compound; symmetry; system; theory; remark; result
NbSi2; P6222; Rh migration by the vacancy mechanism, on Si's site, paired with a vacancy of Si, rich limits set by the pure elements or spontaneous vacancies, ignoring other compounds; RPBE on r2SCAN geometries; "the same calculation in r2SCAN missed its lab check; diffusion in real samples may be far faster"; "activation energy of diffusion with equilibrium vacancies (Nb-rich) 1.96 eV; activation energy of diffusion with equilibrium vacancies (Si-rich) 2.75 eV"
W(110) with half a monolayer of O adsorbed at three-fold hollows in a (2×1) pattern; -; "surface W atom (bonded to 2 O and 10 W, and to Zn of the adsorbate; 1.2 Å below the adsorbate-free surface's top heavy atom) beside the adsorbed product of the step ZnEt2 → ZnEt* + Et*, adsorbed at a surface density of 0.88 × 10¹⁴ per cm²"; r2SCAN on r2SCAN+rVV10 geometries; the product may have lower forms; "Bader charge of W (ground state) 0.61 e; Bader charge of W (with the core hole, counting its charge) 0.04 e"
thermal ALD of ZrSi2 on Si-terminated ZrSi2(021) (axes c < a < b) from Zr(CH3)2Cp2, then SiH3CH3; -; doses: 10 Pa for 2 s then 100 Pa for 10 s, with 5 s purges; a mean-field microkinetic model on RPBE//rev-vdW-DF2 (worse than guessing on published processes); "this model missed its lab check; the model has no sink for the precursor's carbon, so any that stays limits growth; no growth of ZrSi2, with solid SiC favoured; that may be false, as this functional puts deposition too far uphill"; "net Si growth per cycle (300 °C) 0.018 atoms/nm²; net Zr growth per cycle (300 °C) 0.00 atoms/nm²"
an extra Mg atom in hydrogenated amorphous silicon carbonitride (SiCN:H) with 21% H; -; charge +2, Fermi level at mid-gap, mean over cells' lowest sites; PBEsol on r2SCAN geometries; "not checked against measurements; the glass is a bond-switching model; the guest binds to a flaw of the glass in some cells"; "solution energy (against bulk Mg) -0.24 eV; solution energy (against a free Mg atom) -1.96 eV"
α-aluminum(III) oxide; -; nitrogen–zinc defect pair (N_O–Zn_Al), charge 0, spin 1, about C1 symmetry, nucleus: O with 4 Al at 1.86 to 1.99 Å, 2.61 Å from the atom with the most spin; hybrid DFT (HSE06); -; net p spin on the atom (in its PAW sphere) 0.040 electrons
aqueous Ge–Ge bond scission in the Ge model cluster GeH2(GeH3)–GeH3 by HF; -; 1 further explicit water, etchant at 1 mol/L, direct path with no adduct; ωB97M-V/SMD//B3LYP-D4; "this method missed its lab check; ωB97M-V's barriers for Ge and SiGe are far above those from measured etch rates"; "Gibbs energy barrier at 25 °C (largest rise from the reactants or any minimum reached first) 201.1 kJ/mol; log10 of the Eyring rate per bond in s⁻¹ (25 °C, 1 mol/L of etchant) -22.4; log10 of the second-order Eyring rate constant per bond in L mol⁻¹ s⁻¹ (25 °C, dilute limit) -22.4"
rutile TiO2; P42/mnm; Tc on Ti's site, charge +1, spin 1, about C2 symmetry, nucleus: O with 2 Ti at 1.94 Å and 1 Tc at 2.04 Å, 2.04 Å from the atom with the most spin; DD-PBE0 on HSE06 geometries; -; "isotropic ¹⁷O hyperfine coupling a 1.15 MHz; axial ¹⁷O hyperfine coupling b (A∥ = a + 2b) -1.75 MHz; quadrupole coupling eQVzz/h of ¹⁷O -2.58 MHz; net spin on the atom (in its Voronoi cell) 0.025 electrons"
a-InGaZnO4 with 6.9 surface OH sites per nm²; -; "band of the bend of OH bonded to Ga and Si (the higher in wavenumber of 2 such; one mode per cell) at the reacting site after the step O-SiH2(NHtBu)* + H2O → O-SiH2(OH)* + tBuNH2 (earlier: SiH2(NHtBu)2 binds at O-H and loses NHtBu as tBuNH2), 1.2 nm² supercell"; r2SCAN+rVV10; "one small patch, and a learned potential made the glass; the product may have lower forms"; share of the named motion in the band 71 %
TMS-functionalized α-cristobalite SiO2(101) with 2.4 O-TMS and 2.4 OH per nm²; -; "C atom (in a molecule with no bond to the surface; bonded to 4 C) of intact adsorbed tBuCOOH, adsorbed at a surface density of 0.61 × 10¹⁴ per cm²"; r2SCAN+rVV10; "one of several forms of this termination; at best metastable, as a reacted form is lower"; "shortest bond length C-C 1.52 Å; longest bond length C-C 1.54 Å; height above the adsorbate-free surface's top heavy atom 1.2 Å"
GaN(0001) at θ(Cl) = 0.75 ML with respect to top-layer Ga; -; reaction Ga* + Cl* + H2(g) → GaH* + HCl(g) at a top Ga atom (originally bonded to 3 N and 2 Cl), surface unit cell of 1.05 nm²; rev-vdW-DF2//r2SCAN+rVV10; "not checked against measurements; the polar slab has an unscreened field"; reaction energy of the ligand's uptake 0.86 eV
amorphous Ga-Zn oxide (Ga:Zn = 5:1); -; "Ga atom (bonded to 5 O; 3.85 Å from the defect) at an O vacancy holding one H (charge +1; as H on metal; the missing O was bonded to 2 Ga and 1 Zn; nearest metals Ga at 2.0 Å, Ga at 2.0 Å, Zn at 2.6 Å, Ga at 3.1 Å and Ga at 3.3 Å)"; DFT (r2SCAN); "such values missed their lab check; a learned potential made the glass"; "quadrupole coupling C_Q of ⁷¹Ga -7.9 MHz; field-gradient asymmetry η 0.20"
B-O bond-breaking step in the acid hydrolysis of borosilicate glass by aqueous H3O⁺ (cluster model B(OH)2-OSi(OH)3); -; plus 2 explicit H2O, etchant conc. 1 M, proceeding associatively; ωB97M-V/C-PCM//B3LYP-D4; "this method missed its lab check; probably too high, as the hydronium must stay beside the bond"; "Gibbs energy barrier at 25 °C (largest rise from the reactants or any minimum reached first) 65.5 kJ/mol; log10 of the Eyring rate per bond in s⁻¹ (25 °C, 1 mol/L of etchant) 1.3"
the reaction Ta(CH3O)4(NH)* → Ta(CH3O)4N* + H* on N-terminated ε-TaN(10-11); -; -; harmonic transition-state theory on rev-vdW-DF2; this method missed its lab check on barriers; "log10 of the forward rate constant in s⁻¹ (200 °C) 5.1; log10 of the forward rate constant in s⁻¹ (300 °C) 6.6; log10 of the forward rate constant in s⁻¹ (400 °C) 7.6; log10 of the backward rate constant in s⁻¹ (300 °C, per site at unit coverages) -2.1"
bixbyite diindium trioxide; -; gallium–titanium defect pair (Ga_In–Ti_In), charge +1, on the In site with 6 O at 2.13 to 2.23 Å, atom: Ti with 6 O at 1.86 to 2.17 Å, part of the defect; DFT (r2SCAN); -; Bader charge of Ti (ground state) 2.31 e
c-[CCCH2CH2CCH(O)CH2CH2]* + O* → c-[CCCH2CH2CH(O)CCH2CH]* + OH* on Ir(100); -; -; harmonic transition-state theory on rev-vdW-DF2; this method missed its lab check on barriers; "log10 of the forward rate constant in s⁻¹ (200 °C, per site at unit coverages) -3.3; log10 of the forward rate constant in s⁻¹ (300 °C, per site at unit coverages) -0.4; log10 of the forward rate constant in s⁻¹ (400 °C, per site at unit coverages) 1.6; log10 of the backward rate constant in s⁻¹ (300 °C, per site at unit coverages) -3.3"
wurtzite GaN with As on 4.17% of the anion sites; -; stress-free, Ga48N46As2 cell, uniform polarization reversal through the layered hexagonal structure; DFT (LDA); "the same calculation in r2SCAN+rVV10 missed its lab check; real films switch at far lower fields"; "intrinsic coercive field from the path's steepest slope (forward) 38.8 MV/cm; intrinsic coercive field from the path's steepest slope (backward) 38.9 MV/cm"
CuAl2; I4/mcm; Re on Cu's site; optB86b-vdW on r2SCAN geometries; not checked against measurements; solution energy (against bulk Re and bulk Cu) 0.54 eV
common salt; #225; tensile loading in the [100] direction, uniaxial stress state; DFT (PBEsol); past the first instability in r2SCAN; "true tensile stress (at 14.4% tensile strain) 2.82 GPa; true tensile stress (at 15% tensile strain) 2.83 GPa; true tensile stress (at 17.5% tensile strain) 2.81 GPa; true tensile stress (at 20% tensile strain) 2.74 GPa"
reaction Pt(CH2CHCH2)2* → Pt(CH2CHCH2)* + CH2CHCH2* on Si-terminated PtSi(011) (axes b < a < c) precovered with 3.8 N(CH3)2 per nm²; -; 1.58 nm² surface supercell; harmonic transition-state theory on rev-vdW-DF2; "this method missed its lab check on clean surfaces' barriers; may be too fast, as any rise to the separated fragments isn't counted"; "log10 of the forward rate constant in s⁻¹ (200 °C) 10.2; log10 of the forward rate constant in s⁻¹ (300 °C) 10.7; log10 of the forward rate constant in s⁻¹ (400 °C) 11.0; log10 of the reaction probability per collision from the gas (300 °C, if the layer doesn't block it) 0.0"
amorphous In-Ga-Zn oxide (In:Ga:Zn = 5:1:6); -; Zn atom (bonded to 4 O at 1.96 to 2.12 Å), defect-free, quenched sample 6; LAK on r2SCAN geometries; "such values missed their lab check; a learned potential made the glass"; quadrupole coupling C_Q of ⁶⁷Zn 17.4 MHz
the reaction SiHF2* → SiHF* + F* on Rh(100); -; -; r2SCAN+rVV10//rev-vdW-DF2; "the same calculation in rev-vdW-DF2 missed its lab check; only an estimate, as no saddle converged; a reactant or product has no intact minimum; further bonds break past the saddle"; activation barrier from the adsorbed reactant 0.03 eV
bare GaAs(110); -; "surface Ga atom (bonded to 3 As, and to N of the adsorbate; 0.4 Å below the adsorbate-free surface's top heavy atom) beside intact adsorbed N2H4, coverage 0.74 per nm²"; r2SCAN ΔSCF on r2SCAN+rVV10 geometries; "its lab check passed, but had no case like this; its calibration, in a metal, may not carry over"; core-level Ga 2p3/2 binding energy (from the vacuum level of the adsorbate-free surface, calibrated to one measured line) 1121.86 eV
4H-SiC; P63mc; Sc on Si's site next to a vacancy of C, in its lowest form at each charge; hybrid DFT (HSE06); not checked against measurements; "change in formation energy at a hydrostatic volume change of -1.5% (charge +1, Fermi level at the valence band top) 104 meV; change in formation energy at a hydrostatic volume change of +1.5% (charge +1, Fermi level at the valence band top) -112 meV; change in formation energy at -2% biaxial strain in the (001) plane (charge +1, Fermi level at the valence band top) 377 meV; change in formation energy at +2% biaxial strain in the (001) plane (charge +1, Fermi level at the valence band top) -311 meV; change in formation energy at -1% strain under uniaxial stress along [100] in the most favourable orientation (charge +1, Fermi level at the valence band top) 91 meV; change in formation energy at +1% strain under uniaxial stress along [100] in the most favourable orientation (charge +1, Fermi level at the valence band top) -54 meV"
reaction MoCp2* + H* → Mo(Cp)* + CpH* on Mo(321); -; -; harmonic transition-state theory on r2SCAN+rVV10//rev-vdW-DF2; "the same calculation in rev-vdW-DF2 missed its lab check on barriers; an adsorbate's ring lies on the surface, and has nearly left its metal; the saddle is only one stage's, and another may be higher; the barrier may be far too high, as the path may not begin at the reactant's lowest pose; DFT didn't follow the whole path; the saddle is mainly another motion than the bond's breaking"; "log10 of the forward rate constant in s⁻¹ (200 °C, per site at unit coverages) -4.6; log10 of the forward rate constant in s⁻¹ (300 °C, per site at unit coverages) -1.6; log10 of the forward rate constant in s⁻¹ (400 °C, per site at unit coverages) 0.6"
adsorption system of AsH3 on hydroxylated Y2O3(111) (bixbyite), 3.1 bridging OH nm^-2; -; associative (non-dissociative) adsorption at 0.52 nm⁻²; rev-vdW-DF2//r2SCAN+rVV10; not checked against measurements; adsorption energy (negative if bound) -0.37 eV
β-gallium sesquioxide; -; zirconium–vacancy defect pair (Zr_Ga–V_O), Ga site: 6-fold O coordination, mean distance 2.00 Å, O site: 3-fold Ga coordination, mean distance 1.87 Å, net moment 0 μB (q = +1) and 1 μB (q = 0); hybrid DFT (HSE06); "the pair isn't bound at some charges; from an extrapolated curve; such barriers missed their lab check, and real ones can be far lower"; Marcus capture barrier (electron capture at charge +1) 0.27 eV
polar Pca21 ZrO2 containing 6.25 Al atoms per 100 cation sites and 1.56 compensating vacancies per 100 O sites (dopants successively filling adjacent cation sheets normal to [001]); -; relaxed lattice, Zr30Al2O63 simulation cell; DFT (PBEsol); not checked against measurements; "lattice constant a 5.243 Å; lattice constant b 5.039 Å; lattice constant c 5.060 Å"
amorphous SiOₓ with x = 1.75 (modelled as Si40O70); -; one NH3 molecule, at one cell's bottleneck, in a ring of 8 Si and 8 O atoms, centred 2.12 Å from the nearest atom of the undisturbed glass, closest contact H to O 2.26 Å; r2SCAN on r2SCAN+rVV10 geometries; "not checked against measurements; the glass is a bond-switching model"; "barrier to permeation (highest point of the easiest path through the glass, relative to the free gas) 0.86 eV; barrier to diffusion (highest point of the easiest path through the glass, relative to the lowest site) 1.33 eV"
amorphous In-Zn-O with In:Zn = 2:1; -; "O atom (neighbours Zn at 1.97 Å (which has 3 O), In at 2.15 Å (6 O), In at 2.15 Å (6 O), In at 2.31 Å (6 O); 2.7 Å from the defect) at interstitial H (charge -1; as H on metal; nearest metals Zn at 1.7 Å, In at 2.1 Å, In at 2.2 Å, In at 3.0 Å and In at 3.0 Å)"; DFT (r2SCAN); "such values missed their lab check; a learned potential made the glass; usually not the lowest form at this charge"; "quadrupole coupling C_Q of ¹⁷O 2.89 MHz; field-gradient asymmetry η 0.38"
amorphous In-Ga-O with In:Ga = 2:1; -; "O atom (of a hydroxyl; neighbours In at 2.10 Å (which has 6 O), In at 2.12 Å (6 O); H at 0.982 Å; 0.98 Å from the defect) at interstitial H (charge +1; as a hydroxyl; nearest metals In at 2.5 Å, In at 2.5 Å, In at 2.6 Å, In at 2.9 Å and Ga at 3.0 Å)"; LAK with a full core hole on r2SCAN geometries; "such values missed their lab check; a learned potential made the glass"; "shift of the onset of the O K-edge absorption (relative to the same atom without the defect) 1.45 eV; shift of the centroid of the O K-edge absorption (relative to the same atom without the defect) 0.75 eV"
argutite (germanium(IV) oxide); -; rhodium replacing germanium, net spin moment: 1 μB for charge 0, 0 μB for charge -1; DFT (r2SCAN); -; "mass-weighted displacement ΔQ between the charge states (0/-1) 0.77 amu^½ Å; largest displacement of an atom between the charge states (0/-1) 0.05 Å"
monoclinic zirconium(IV) oxide; #14; calcium–titanium defect pair (Ca_Zr–Ti_Zr), charge -1, spin 1/2, about C1 symmetry, nucleus: Ca with 7 O at 2.20 to 2.56 Å, part of the defect, 4.54 Å from the atom with the most spin; r2SCAN on HSE06 geometries; this charge is never the stable one; "quadrupole coupling eQVzz/h of ⁴³Ca -4.70 MHz; net spin on the atom (in its Voronoi cell) 0.006 electrons"